Computed values

crystal	case	functional	remark	result
Ag diffusion along the coincidence interface of Cu(111) with C-terminated 3C-SiC(-1-1-1)	matched at 13:9 surface cells, rotated by 13.9°, SiC strained by -1.4% and -1.4%	r2SCAN	this method missed its lab check; an idealized interface	E_m of the Ag–vacancy complex on Cu sites, ∥ [1̄01] 0.88 eV; E_m of the Ag–vacancy complex on Cu sites, ∥ [12̄1] 0.88 eV
Ag diffusion along the Σ17 (410)[001] symmetric tilt grain boundary in fcc Cu	-	PBEsol	the same calculation in r2SCAN missed its lab check	E_m of the Ag–vacancy complex on Cu sites, ∥ [001] 1.18 eV; E_m of the Ag–vacancy complex on Cu sites, ∥ [14̄0] 1.71 eV